crystal	space group	system	theory	remark	result
K2TlAsBr6	#146	-	MS-PBEl	-	formation energy -1.09 eV per atom
Rb2SCl6	#225	+1% uniaxial strain parallel to [111]	PBEsol+D3(BJ)	without LO-TO splitting	highest Γ-point phonon frequency 360 cm-1
Mg3CdTeS3	#160	-	r²SCAN50	-	calculated VBM–CBM gap 4.83 eV
Rb2TlInO4	#10	-2% biaxial strain parallel to (010)	r²SCAN+D3(BJ)-ATM	-	mean atomic volume 15.7 Å³/atom
Mg6GaAl	#123	-	M06-SX	-	calculated VBM–CBM gap 0.00 eV
half-Heusler TaFeSb	-	-	r²SCAN+rVV10	-	directionally averaged hole effective mass (harmonic mean) 0.915 mₑ
AgMg2GaSe4	#121	-	PET-OMAD-S (machine-learned potential)	without LO-TO splitting	highest Γ-point phonon frequency 279 cm-1
MgGeAsP	#24	-	DFT-LDA	-	directionally averaged hole effective mass (harmonic mean) 0.209 mₑ; energy relative to the composition-weighted average of MgGeP2 and MgGeAs2 in their I-42d forms 5.282 meV/atom
AuPt2Zn	#119	-	HSE06 hybrid DFT	doubtful: differences from other cells or methods may come from unequal k-meshes, smearings or other settings; without LO-TO splitting	highest Γ-point phonon frequency 175 cm-1
Ru2RhNiAl4	#25	uniaxial [100] strain of -3%, laterally clamped	r2SCAN meta-GGA	-	calculated VBM–CBM gap 0.00 eV
BiAlF6	#148	under 4 GPa	HSE06+BSE	-	electron–hole binding energy of the lowest direct excitonic state 1.222 eV; lowest dipole-allowed exciton energy 5.843 eV; refractive index at 589 nm including excitonic effects 1.707
Zn4SSeTe2	#8	+1.5% uniaxial strain parallel to [010]	HSE06 hybrid DFT	-	lowest zone-centre optic mode frequency (negative when imaginary) 51.90 cm-1